## hexagonal La2O3 (P-3m1), Hf on La's site, in its lowest form at each charge
HSE results
remark: not checked against measurements
charge-state +1 relaxation volume, Fermi level pinned to the valence band edge: -0.4 Å³
relaxation volume in charge state +1 with the Fermi level at the conduction band minimum: 0.5 Å³
strain derivative of the defect formation energy, dE_f/dε, for biaxial tension in the (001) plane, q = +1, EF at the VBM: 143 meV/%
strain derivative of the defect formation energy for uniaxial stress along [100] (tensile strain positive), charge state +1, EF at the VBM, minimum over defect orientations: 20 meV/%
maximum strain derivative of the defect formation energy over orientations, uniaxial tension along [100], charge state +1, Fermi level at the VBM: 26 meV/%

## HfZrO4 (Pc), Al on Hf's site next to C on O's site, an ordered alloy, in its lowest form at each charge
r²SCAN results
remark: not checked against measurements
relaxation volume in charge state 0: 4.7 Å³